Crystal, System, Method, Remark, Core-electron binding energy shift ΔCEBE of In 3d from the In mean in the defect-free film [eV]
"InGaZnO₄ (amorphous, low density, 5.24 g/cm³)", "In atom (with a share of the trapped electrons; neighbours O at 2.16, 2.18, 2.20 and 2.29 Å; nearest metal Ga at 2.64 Å; 2.96 Å from the defect) at interstitial H (charge -1; as a hydroxyl; nearest metals Zn at 2.7 Å, In at 2.8 Å, Ga at 2.8 Å, In at 3.0 Å and Zn at 3.1 Å)", LAK ΔSCF on r2SCAN geometries, "not checked against measurements; a learned potential made the glass; metals trap two of the electrons, and in HSE06 such forms are almost never as stable as charge +1; includes a lasting rearrangement of the glass; without the cell's charged background, about 0.2 eV higher per unit of positive charge", -0.61